formula & functional & energy released on binding CO [kJ/mol] & energy released on binding CO$_2$ [kJ/mol] & mass density [g cm⁻³] & maximum free sphere diameter D$_f$ [Å] \\
\hline
Cu on framework Ga in siliceous CHA zeolite with 1 Ge & r²SCAN-D4 & 150 & 40.0 & 1.85 & 3.1 \\